{"compound": "In2 Ti3", "system": "slab model of the (10-11) surface, about 8 Å thick ({411} on the underlying cubic axes), with Cd for the outermost In", "method": "GGA-PBEsol", "work function φ [eV]": 4.1}
{"compound": "monoclinic Ag2 Pd5 (001) surface", "space_group": "C2/c, #15", "system": "3.6 Å film", "method": "GGA-PBEsol", "work function φ [eV]": 4.8}
{"compound": "rhombohedral Ba1 In2 Ir1 (11-20) surface", "space_group": "R3m, #160", "system": "4.7 Å film", "method": "HSEsol", "work function φ [eV]": 2.8}
{"compound": "CrAl12", "system": "(001) film, about 8 Å thick, with Si for the outermost Al", "method": "r2SCAN meta-GGA", "work function φ [eV]": 4.4}
{"compound": "hexagonal Ge2 In3 Mg3 Ni1 (10-10) surface", "space_group": "P-62m, #189", "system": "18.8 Å film", "method": "r²SCAN+rVV10", "work function φ [eV]": 4.0}
{"compound": "Ti3Ru2", "space_group": "P4/mmm", "system": "(110) surface, 8.6 Å film", "method": "vdW-DF-cx", "work function φ [eV]": 4.0}
{"compound": "tetragonal Ba1 Bi1 In3 (100) surface", "space_group": "I4mm, #107", "system": "7.3 Å film", "method": "GGA-PBEsol", "remark": "doubtful: the cells may differ in a second way, such as a distortion that only some of them made, so their differences needn't come from the stated change", "work function φ [eV]": 3.6}
{"compound": "Pt4CuSn", "space_group": "C2/m", "system": "(100) surface, 8.8 Å film", "method": "DFT-LDA", "work function φ [eV]": 5.3}
{"compound": "NbMo", "system": "(110) film, about 9 Å thick, with W for the outermost Nb", "method": "vdW-DF-cx", "work function φ [eV]": 4.7}
{"compound": "tetragonal Fe1 Pt2 (001) surface", "space_group": "I41/amd, #141", "system": "23.0 Å film", "method": "HISS", "work function φ [eV]": 5.1}
{"compound": "Ir3Ni7", "space_group": "C2/m", "system": "(100) surface, 12.6 Å film", "method": "GGA-PBEsol", "work function φ [eV]": 4.8}
{"compound": "Sc3CoIn", "space_group": "P63/mmc", "system": "(10-10) surface, 17.7 Å film", "method": "GGA-PBEsol", "work function φ [eV]": 3.4}